Compound; Case; Functional; Remark; ¹⁷O QCC (C_Q) [MHz]
low-density non-crystalline InGaZnO4 (mass density 4.75 g/cm³); "O atom (bonded to 1 In and 2 Ga; 2.67 Å from the defect) at an O vacancy holding one H (charge +1; as H on metal; the missing O was bonded to 2 In and 1 Ga; nearest metals Ga at 1.9 Å, In at 2.1 Å, In at 2.5 Å, Ga at 3.3 Å and In at 3.7 Å)"; LAK on r²SCAN geometries; "such values missed their lab check; a learned potential made the glass"; 4.90